At the HSE06 with spin-orbit coupling where it matters, over all directions level, zinc-blende GeSi in F-43m shows a mean electron mass of 0.28 electron masses. At the Boltzmann equation in r2SCAN level, wurtz-stannite Cu2MgSiS4 shows a share of the lattice thermal conductivity that is tunnelling between modes at 300 K by the Boltzmann equation in r2SCAN of 3.71 %, a ratio of the best direction's lattice thermal conductivity to the worst's at 300 K by the Boltzmann equation in r2SCAN of 1.31, a lattice thermal conductivity in its worst direction at 300 K by the Boltzmann equation in r2SCAN of 4.09 W/(m K), a mean width of the phonons, as a share of their frequency, at 300 K by the Boltzmann equation in r2SCAN of 2.70 % and a mean lattice thermal conductivity in r2SCAN at 300 K of 4.79 W/(m K).